formula	symmetry	system	theory	result
Ag₆Ga₅Zn (010)	C2/m	8.7-Å-thick slab	DFT (r2SCAN)	surface energy per unit area 0.7 J/m²
ScZr4Se8	R-3m	-	DFT (r2SCAN)	average DOS within approximately ±0.4 eV of the Fermi level 0.419 states/eV per atom
PbI2	-	Ag substituting for Pb in a sheet, 1 in 12	DFT (PBEsol)	work function φ 6.1 eV
K3AuBr2	Immm	-	DFT (PBEsol)	V/N 36 Å^3/atom